DFT results

With B3LYP-D4/C-PCM, we obtain for Ge-H bond scission in GeH₃-H by HF₂⁻ with NH₄⁺ in water (3 extra explicit H2O, [preassociated etchant] = 1 M, direct route, no adduct) (remark: this method missed its lab check; ωB97M-V's barriers for Ge and SiGe are far above those from measured etch rates) a Gibbs free energy rise ΔG (25 °C, between the two barrier-defining points of ωB97M-V) of 128.2 kJ/mol. With B3LYP-D4/C-PCM, we obtain for the oxidative attack of aqueous HO₂⁻ on the Ge–Si bond of the GeH₂(SiH₃)–SiH₃ cluster model of SiGe (extra explicit H2O: 4, etchant: 1 mol/L, reaction type: multistep oxidation) (remark: this method missed its lab check; ωB97M-V's barriers for Ge and SiGe are far above those from measured etch rates) a Gibbs free energy rise ΔG (25 °C, between the two barrier-defining points of ωB97M-V) of 61.7 kJ/mol.